DFT results

compound	space group	system	functional	remark	result
orthorhombic Hf0.5Zr0.5O2 sandwiched between two TiN(111) electrodes	-	Ti atom (bonded to 4 N at 2.02 to 2.11 Å and 1 O at 2.11 Å; 3.0 Å from the defect's centre; in the electrode's outer plane that the polarization points towards) at a Ti vacancy (in the electrode's outer plane that the polarization points towards) in a stack	PBEsol ΔSCF on r²SCAN geometries	atoms' shifts narrowly missed their lab check; one small model of the interface; atoms move off their sites; the stack's own moments are left out	Ti 2p chemical shift relative to the same atom in the absence of the defect -0.03 eV; initial-state contribution to the Ti 2p core-level shift relative to the same atom without the defect -0.10 eV; ΔEB^final(Ti 2p), screening term only, vs. the same atom without the defect 0.07 eV
4H-silicon carbide	P6_3mc, No. 186	pair made of the O interstitial and Ti incorporated on the Si sublattice, 4H polytype, charge 0, on the C site with 4 Si at 1.88 to 1.90 Å and the Si site with 4 C at 1.88 to 1.89 Å, atom: Ti with 1 O at 1.91 Å and 4 C at 2.01 to 2.04 Å, part of the defect	r²SCAN ΔSCF	such values missed their lab check, which had only other elements	Ti 2p BE shift referenced to the titanium-on-silicon defect with charge 0 -0.19 eV; initial-state term of ΔEB(Ti 2p) (reference: Ti on the Si site, defect charge 0) -0.22 eV; final-state component of the Ti 2p CLS (vs. Ti_Si with q = 0) 0.03 eV